At the DFT-r2SCAN level, the (010) face of orthorhombic Mg2LaPt intermetallic in Cmcm, orthorhombic (film 15.5 angstroms in thickness) shows an average nearest-neighbor distance ⟨dNN⟩ of 2.836 Å, a geometric slab thickness excluding atomic radii of 14.41 Å and a shortest interatomic contact of 2.762 Å. According to DFT-r2SCAN, the (110) face of orthorhombic TiNb2Mo3 intermetallic in Amm2, orthorhombic (film 7.8 angstroms in thickness) has an average nearest-neighbor distance ⟨dNN⟩ of 2.598 Å, a geometric slab thickness excluding atomic radii of 6.363 Å and a shortest interatomic contact of 2.475 Å. According to DFT-r2SCAN, the (11-20) face of hexagonal SrAuAs (strontium gold arsenide) in P6_3/mmc, hexagonal (film 11.1 angstroms in thickness) has an average nearest-neighbor distance ⟨dNN⟩ of 2.750 Å, a geometric slab thickness excluding atomic radii of 9.325 Å and a shortest interatomic contact of 2.495 Å. According to DFT-PBEsol, the (001) face of monoclinic InNbO4 (indium niobate) in P2/c, monoclinic (film 5.1 angstroms in thickness) has an average nearest-neighbor distance ⟨dNN⟩ of 1.896 Å, a geometric slab thickness excluding atomic radii of 4.251 Å and a shortest interatomic contact of 1.789 Å.